Simulation summary

According to PET-OMat-S (machine-learned potential), rhombohedral Mn3Ge (space group R-3m) has an elastic constant C44 of 60.10 GPa, a Poisson's ratio (Hill average) of 0.314, a longitudinal speed of sound in a polycrystal of 5.620 km/s, a transverse speed of sound in a polycrystal of 2.926 km/s and an elastic Debye temperature of 423.3 K.
At the PBEsol level, v_Cd× (site 3 of 5) in monoclinic Cd5Zn2S7 (space group Cm) (28 atoms per supercell, pure elements as reference) (remark: doubtful: it relaxed to a cell whose proportions differ from the given one's by over 8%) shows a formation energy of 3.90 eV.
At the PET-OMat-S (machine-learned potential) level, monoclinic Cr2Pd3Pt5 (space group Pm) (remark: not the ground state) shows a formation energy of -0.14 eV/atom.
At the rVV10 level, Hf_Ta in 2H-TaS2 (space group P63/mmc) (1 in every 8 substituted) shows a substitution energy of -0.62 eV.
At the r2SCAN+D3(BJ)-ATM level, the (100) face of tetragonal Sr2TaO4 (space group I4/mmm) (film thickness 8.0 Å) shows a density of states within about 0.2 eV of the Fermi level of 0.364 states/eV per atom.
According to PET-MAD-S 1.6 (machine-learned potential), Bi_Se (site 4 of 4) in triclinic Pt4SSe4Te3 (space group P1) (1 in every 8 substituted) (remark: doubtful: it includes the strain energy of another functional's geometry) has a substitution energy of 0.23 eV.
At the WC level, monoclinic Co2Ni2IrAl5 (space group C2/m) (remark: doubtful: it includes the strain energy of another functional's geometry) shows a formation energy of -0.68 eV/atom.
At the vdW-DF3-opt2 level, the (110) face of cubic SnTe2 (space group Pa-3) (film thickness 10.6 Å) shows an electron affinity of 3.93 eV.